First-principles data

* monoclinic Al2SnBr8 (space group C2/m): r²SCAN+rVV10 average QTAIM charge of Al 2.36 e, average QTAIM charge of Sn 1.22 e, average QTAIM charge of Br -0.74 e
* rhombohedral Pd3ZnSb8 (space group R-3): r²SCAN average QTAIM charge of Pd -0.54 e, average QTAIM charge of Zn 0.16 e, average QTAIM charge of Sb 0.18 e